Simulation summary

Within HSE06, an O vacancy (charge +1; the missing O was bonded to 1 In and 3 Zn; nearest metals In at 1.6 Å, Zn at 1.9 Å, Zn at 2.3 Å, Zn at 2.4 Å and Ga at 3.6 Å) in amorphous phase of InGaZnO4 (270 K/ps quench) (remark: not checked against measurements; a learned potential made the glass) is found to have an energy measured from the midpoint of the two neighbouring charge states' energies (never thermodynamically stable if positive) of 1.63 eV.